full-Heusler SnCo2Sc was studied in r2SCAN, for the best-conducting or the mean polarisation (remark: above a zero of ε1 at 1.52 eV that is too damped to count), where its ħω_p of the lowest plasmon (most conductive polarisation or polarisation average) equals 14.91 eV. Ga2Rb3As2 (R-3m) was studied in r2SCAN, for the best-conducting or the mean polarisation (remark: above a zero of ε1 at 1.15 eV that is too damped to count), where its ħω_p of the lowest plasmon (most conductive polarisation or polarisation average) equals 8.88 eV. Within PBEsol, for the best-conducting or the mean polarisation, Au2La3N (Cmcm) (wavelength: 633, thickness: 10) (remark: above a zero of ε1 at 2.43 eV that is too damped to count) is found to have a ħω_p of the lowest plasmon (most conductive polarisation or polarisation average) of 11.05 eV. Within PBEsol, for the best-conducting or the mean polarisation, Cr2Ta2C3 (C2/m) (wavelength: 633, thickness: 10) (remark: above a zero of ε1 at 0.47 eV that is too damped to count) is found to have a ħω_p of the lowest plasmon (most conductive polarisation or polarisation average) of 22.69 eV. TaTmSi (P4/nmm) was studied in r2SCAN, for the best-conducting or the mean polarisation (remark: above a zero of ε1 at 1.02 eV that is too damped to count), where its ħω_p of the lowest plasmon (most conductive polarisation or polarisation average) equals 17.20 eV. Within r2SCAN, for the best-conducting or the mean polarisation, Fe3CoAl4 (I4/mmm) (remark: above a zero of ε1 at 0.50 eV that is too damped to count) is found to have a ħω_p of the lowest plasmon (most conductive polarisation or polarisation average) of 19.10 eV. Ca2PrRh (Cmcm) was studied in r2SCAN, for the best-conducting or the mean polarisation (remark: above a zero of ε1 at 0.23 eV that is too damped to count), where its ħω_p of the lowest plasmon (most conductive polarisation or polarisation average) equals 9.24 eV. Pd3PrSb2 (C2/m) was studied in r2SCAN, for the best-conducting or the mean polarisation (remark: above a zero of ε1 at 1.74 eV that is too damped to count), where its ħω_p of the lowest plasmon (most conductive polarisation or polarisation average) equals 13.98 eV.